Simulation summary

r2SCAN+U predicts that CoO [P42/mmc] (remark: not an altermagnet) has a maximum spin polarization of the current over all directions of 0.00 %, a largest altermagnetic band splitting of 0.00 eV and an avg. altermagnetic splitting ΔE_avg of 0.000 eV.
r2SCAN predicts that Y10NiAl3 [P63/mmc] (remark: not an altermagnet) has a maximum spin polarization of the current over all directions of 0.00 %, a largest altermagnetic band splitting of 0.00 eV and an avg. altermagnetic splitting ΔE_avg of 0.000 eV.
r2SCAN predicts that Gd2Ge2O7 [P1] (remark: not an altermagnet) has a maximum spin polarization of the current over all directions of 0.00 %, a largest altermagnetic band splitting of 0.00 eV and an avg. altermagnetic splitting ΔE_avg of 0.000 eV.
r2SCAN predicts that GdCo [P63/mmc] (remark: not an altermagnet) has a maximum spin polarization of the current over all directions of 0.00 %, a largest altermagnetic band splitting of 0.00 eV and an avg. altermagnetic splitting ΔE_avg of 0.000 eV.
r2SCAN predicts that Fe2Se3 [Imm2] has a maximum spin polarization of the current over all directions of 0.00 %, a largest altermagnetic band splitting of 0.00 eV, an avg. altermagnetic splitting ΔE_avg of 0.000 eV and a stabilization energy of the best altermagnetic state over the best non-altermagnetic state of -4.8 meV per magnetic atom.
r2SCAN+U predicts that MnVO4 [Cm] (remark: not an altermagnet) has a maximum spin polarization of the current over all directions of 0.00 %, a largest altermagnetic band splitting of 0.00 eV and an avg. altermagnetic splitting ΔE_avg of 0.000 eV.
r2SCAN gives Tb2Er2Fe2NiCuC4 [P-4m2] (remark: not an altermagnet) a maximum spin polarization of the current over all directions of 0.00 %, a largest altermagnetic band splitting of 0.00 eV and an avg. altermagnetic splitting ΔE_avg of 0.000 eV.
r2SCAN predicts that V2NiSbPo [P-6m2] (remark: not an altermagnet, but too close in energy to one to be ranked) has a maximum spin polarization of the current over all directions of 0.00 %, a largest altermagnetic band splitting of 0.00 eV and an avg. altermagnetic splitting ΔE_avg of 0.000 eV.
r2SCAN predicts that Ru2O5 [C2/c] has a maximum spin polarization of the current over all directions of 32 %, a largest altermagnetic band splitting of 0.39 eV, an avg. altermagnetic splitting ΔE_avg of 0.088 eV and a stabilization energy of the best altermagnetic state over the best non-altermagnetic state of 1.4 meV per magnetic atom.
r2SCAN+U predicts that V2O3 [Ibca] (remark: not an altermagnet, but too close in energy to one to be ranked) has a maximum spin polarization of the current over all directions of 0.00 %, a largest altermagnetic band splitting of 0.00 eV and an avg. altermagnetic splitting ΔE_avg of 0.000 eV.
r2SCAN predicts that Fe3Rh4Ga [P42/mmc] (remark: not an altermagnet) has a maximum spin polarization of the current over all directions of 0.00 %, a largest altermagnetic band splitting of 0.00 eV and an avg. altermagnetic splitting ΔE_avg of 0.000 eV.
r2SCAN predicts that Ba2Ni2O5 [I41/amd] (remark: not an altermagnet) has a maximum spin polarization of the current over all directions of 0.00 %, a largest altermagnetic band splitting of 0.00 eV and an avg. altermagnetic splitting ΔE_avg of 0.000 eV.
r2SCAN predicts that TmYMn2C2 [P-4m2] has a maximum spin polarization of the current over all directions of 47 %, a largest altermagnetic band splitting of 1.86 eV, an avg. altermagnetic splitting ΔE_avg of 0.913 eV and a stabilization energy of the best altermagnetic state over the best non-altermagnetic state of 10.7 meV per magnetic atom.
r2SCAN+U predicts that CuO [I41/acd] (remark: not an altermagnet) has a maximum spin polarization of the current over all directions of 0.00 %, a largest altermagnetic band splitting of 0.00 eV and an avg. altermagnetic splitting ΔE_avg of 0.000 eV.
r2SCAN+U gives Ni2PtO4 [Pbam] (remark: not an altermagnet) a maximum spin polarization of the current over all directions of 0.00 %, a largest altermagnetic band splitting of 0.00 eV and an avg. altermagnetic splitting ΔE_avg of 0.000 eV.
r2SCAN+U+rVV10 predicts that FeAl2Br8 [C2/m] has a maximum spin polarization of the current over all directions of 0.00 %, a largest altermagnetic band splitting of 0.00 eV and an avg. altermagnetic splitting ΔE_avg of 0.000 eV.
r2SCAN+U gives MgV2O4 [I41/a] (remark: not an altermagnet) a maximum spin polarization of the current over all directions of 0.00 %, a largest altermagnetic band splitting of 0.00 eV and an avg. altermagnetic splitting ΔE_avg of 0.000 eV.
r2SCAN predicts that MnGeO3 [R3c] (remark: not an altermagnet) has a maximum spin polarization of the current over all directions of 0.00 %, a largest altermagnetic band splitting of 0.00 eV and an avg. altermagnetic splitting ΔE_avg of 0.000 eV.
r2SCAN predicts that Fe2GeO5 [C2/c] (remark: not an altermagnet) has a maximum spin polarization of the current over all directions of 0.00 %, a largest altermagnetic band splitting of 0.00 eV and an avg. altermagnetic splitting ΔE_avg of 0.000 eV.
r2SCAN predicts that BaCuRuO5 [P42/mmc] (remark: not an altermagnet) has a maximum spin polarization of the current over all directions of 0.00 %, a largest altermagnetic band splitting of 0.00 eV and an avg. altermagnetic splitting ΔE_avg of 0.000 eV.
r2SCAN+U predicts that La2Cu2O5 [P42/m] (remark: not an altermagnet) has a maximum spin polarization of the current over all directions of 0.00 %, a largest altermagnetic band splitting of 0.00 eV and an avg. altermagnetic splitting ΔE_avg of 0.000 eV.
r2SCAN+U predicts that Cu2ThO4 [I41/a] (remark: not an altermagnet) has a maximum spin polarization of the current over all directions of 0.00 %, a largest altermagnetic band splitting of 0.00 eV and an avg. altermagnetic splitting ΔE_avg of 0.000 eV.
r2SCAN predicts that DyFeC [P42/mmc] (remark: not an altermagnet) has a maximum spin polarization of the current over all directions of 0.00 %, a largest altermagnetic band splitting of 0.00 eV and an avg. altermagnetic splitting ΔE_avg of 0.000 eV.
r2SCAN gives Co2SiO4 [Fddd] (remark: not an altermagnet) a maximum spin polarization of the current over all directions of 0.00 %, a largest altermagnetic band splitting of 0.00 eV and an avg. altermagnetic splitting ΔE_avg of 0.000 eV.
r2SCAN+U gives CuNi9O10 [P-1] (remark: not an altermagnet) a maximum spin polarization of the current over all directions of 0.00 %, a largest altermagnetic band splitting of 0.00 eV and an avg. altermagnetic splitting ΔE_avg of 0.000 eV.
r2SCAN+U predicts that NiVO(AsO4) [C2/c] has a maximum spin polarization of the current over all directions of 0.00 %, a largest altermagnetic band splitting of 0.00 eV, an avg. altermagnetic splitting ΔE_avg of 0.000 eV and a stabilization energy of the best altermagnetic state over the best non-altermagnetic state of -10.9 meV per magnetic atom.
r2SCAN gives MnFeIn2O6 [P21/c] (remark: not an altermagnet) a maximum spin polarization of the current over all directions of 0.00 %, a largest altermagnetic band splitting of 0.00 eV and an avg. altermagnetic splitting ΔE_avg of 0.000 eV.
r2SCAN gives WCoB [Pnma] (remark: not an altermagnet) a maximum spin polarization of the current over all directions of 0.00 %, a largest altermagnetic band splitting of 0.00 eV and an avg. altermagnetic splitting ΔE_avg of 0.000 eV.
r2SCAN gives Ir2FeGa [P42/mmc] (remark: not an altermagnet) a maximum spin polarization of the current over all directions of 0.00 %, a largest altermagnetic band splitting of 0.00 eV and an avg. altermagnetic splitting ΔE_avg of 0.000 eV.
r2SCAN+U predicts that MgTi3O6 [R-3] (remark: not an altermagnet) has a maximum spin polarization of the current over all directions of 0.00 %, a largest altermagnetic band splitting of 0.00 eV and an avg. altermagnetic splitting ΔE_avg of 0.000 eV.
r2SCAN predicts that MnFe2B4 [Immm] (remark: not an altermagnet) has a maximum spin polarization of the current over all directions of 0.00 %, a largest altermagnetic band splitting of 0.00 eV and an avg. altermagnetic splitting ΔE_avg of 0.000 eV.
r2SCAN predicts that CuFeVO5 [Pnnm] (remark: not an altermagnet) has a maximum spin polarization of the current over all directions of 0.00 %, a largest altermagnetic band splitting of 0.00 eV and an avg. altermagnetic splitting ΔE_avg of 0.000 eV.